First-principles data

Crystal  Case  Theory  Remark  Result
α-cristobalite SiO$_2$(101) with a single-silanol density of 4.9 nm⁻²  band of the bend of OH bonded to Si (the higher in wavenumber of 2 such; one mode per cell) at the reacting site before the step O-Hf(C5H5)2Cl* + H2O → O-Hf(C5H5)2(OH)* + HCl (earlier: HfCp2Cl2 binds at O-H and loses Cl as HCl), 1.6 nm² surface cell  DFT-PBEsol  not checked against measurements; rough, from few k-points  infrared intensity (per cell, summed over both in-plane directions) 33 km/mol
bare (110)-oriented Mo  band of the rock of CH2 bonded to C and two Mo (mixed with the twist of CH2 bonded to C and two Mo; one mode per cell) at the reacting site after the step Et* → CH2=CH2* + H* (earlier: Et is adsorbed alone), 1.1 nm² surface cell  rev-vdW-DF2  not checked against measurements; the product may have lower forms  infrared intensity (per cell, field normal to the surface) 0.1 km/mol
otherwise H-covered Si(001)-2×1  band of the umbrella of GeH3 bonded to Ge (mixed with the umbrella of GeH3 bonded to Si; one mode per cell) at the reacting site after the step Ge2H6(g) → GeH3* + GeH3* (at the two atoms of one dimer (bare Si and bare Ge)), 2.4 nm² cell  DFT-PBEsol  not checked against measurements; the product may have lower forms  infrared intensity (per cell, field normal to the surface) 7.5 km/mol
Ge(100)-(2×1)-H phase with all dimers doubly occupied as H–Ge–Ge–H  band of the rock of CH3 bonded to N (mixed with the antisymmetric N-C stretch of CH3 bonded to N; the 3rd highest in wavenumber of 3 such; one mode per cell) at the reacting site after the step Ge-H* + SiMe3(NMe2) → Ge-NMe2* + SiHMe3, 1.3 nm² surface cell  rev-vdW-DF2  not checked against measurements; the product may have lower forms  infrared intensity (per cell, field normal to the surface) 0.4 km/mol